Simulation summary

The recoil ejection of Mo from the surface of surface obtained by adding 1.2 N atoms per nm² to bare Mo(110) (Mo given momentum along the outward surface normal, 10 Mo-Mo and 1 Mo-N bonds to the rest of the surface, Δz = 1.10 Å below the highest atom, 0.84 nm² cell, 0 K) was studied in PBEsol on r2SCAN geometries (remark: the same calculation in r2SCAN missed its lab check on differences between elements' cohesive energies), where its unrelaxed removal energy of neutral Mo (all atoms fixed) equals 8.77 eV. The recoil ejection of MoCl3 from the surface of monolayer of MoS2, then modified (added Cl: 2.9 per nm²) (kick along the outward normal to the group MoCl3 as a whole, which has 2 Mo-S bonds to the surface and whose Mo lies 2.06 Å below the highest atom, 1.40 nm² cell at 0 K) was studied in r2SCAN (remark: not checked against measurements), where its unrelaxed removal energy of neutral MoCl₃ (all atoms fixed) equals 3.62 eV. The recoil ejection of Hf from the surface of hydroxylated monoclinic HfO2(001), with 7.6 bridging OH per nm², then modified (OH replaced by F: 5.7 per nm²) (outward kick perpendicular to the surface on the Hf atom (4 Hf-O plus 2 Hf-F surface bonds, 1.16 Å below the top atom), 1.06 nm² supercell at 0 K) was studied in PBEsol on r2SCAN geometries (remark: not checked against measurements), where its unrelaxed removal energy of neutral Hf (all atoms fixed) equals 25.43 eV. The recoil ejection of Si(OH) from the surface of α-quartz SiO2(10-10) with 7.6 vicinal silanols per nm² (Si(OH) recoiling as a unit along the outward normal, bound to the surface by 3 Si–O bonds, its Si initially 1.35 Å below the uppermost atom, 1.31 nm² supercell at 0 K) was studied in r2SCAN+rVV10 on r2SCAN geometries (remark: not checked against measurements), where its unrelaxed removal energy of neutral Si(OH) (all atoms fixed) equals 16.71 eV. The recoil ejection of ZnCl from the surface of reconstructed OH-terminated amorphous InGaZnO₄ after substitution of OH by Cl at an areal density of 6.9 nm⁻² (outward-normal kick to the whole ZnCl group incl. shared ligands, 3 Zn-O, 1 Zn-Cl and 2 Cl-Zn bonds to the surface, Zn 1.70 Å below the highest atom, 1.16 nm² cell, 0 K) was studied in PBEsol on r2SCAN geometries (remark: not checked against measurements; a learned potential made the glass), where its unrelaxed removal energy of neutral ZnCl (all atoms fixed) equals 8.39 eV. The recoil ejection of O from the surface of bare wurtzite ZnO(10-10) (kick 25° from the outward normal at a random open azimuth to the outermost O, which has 3 O-Zn bonds to the surface, 1.34 nm² cell at 0 K) was studied in r2SCAN (remark: not checked against measurements), where its unrelaxed removal energy of neutral O (all atoms fixed) equals 6.25 eV. The recoil ejection of H from the surface of (100)-oriented Si₀.₅Ge₀.₅ (2×1 reconstruction, starting termination of one H per dimer atom, subsequent HCl uptake of 4.9 nm⁻²) (momentum imparted along the outward normal to H lying 1.98 Å below the uppermost atom and held to the surface by 1 H-Ge bond, 1.22 nm² surface cell at 0 K) was studied in RPBE on r2SCAN geometries (remark: not checked against measurements), where its unrelaxed removal energy of neutral H (all atoms fixed) equals 3.00 eV. Within PBEsol on r2SCAN geometries, the recoil ejection of Br from the surface of initially bare Cu(110), then modified (added Br: 8.4 per nm²) (kick along the outward normal to the Br atom, which has 2 Br-Cu bonds to the surface and is outermost, 0.72 nm² cell at 0 K) (remark: the same calculation in r2SCAN missed its lab check on differences between elements' cohesive energies) is found to have an unrelaxed removal energy of neutral Br (all atoms fixed) of 3.18 eV.